According to PBEsol on HSE06 geometries, a pair made of substitutional Li on the Mg site and substitutional Li on the Mg site in magnesium monoxide (MgO) in Fm-3m (charge -1, spin 1/2, about C2v symmetry, nucleus: Mg with 6 O at 2.04 to 2.13 Å, 2.1 Å from the atom with the most spin, mean of 2 alike) (remark: HSE06, which gave the structure, may spread the hole too far; the isotropic part lacks core polarization) has a ²⁵Mg isotropic hyperfine coupling constant of 2.12 MHz and a ²⁵Mg axial hyperfine parameter b (A∥ = a + 2b) of -0.34 MHz.